amorphous InGaZnO4 (cooled at 270 K/ps), O atom (bonded to 1 In, 1 Ga and 1 Zn; 3.73 Å from the defect) at an O vacancy holding two H (charge 0; as two H on metals; the missing O was bonded to 2 Ga and 1 Zn; nearest metals Zn at 1.8 Å, Ga at 2.0 Å, Ga at 2.2 Å, In at 3.6 Å and Zn at 3.7 Å) / LAK on r2SCAN geometries (remark: such values missed their lab check; a learned potential made the glass; includes a lasting rearrangement of the glass) / ¹⁷O NMR quadrupolar coupling parameter C_Q: 4.55 MHz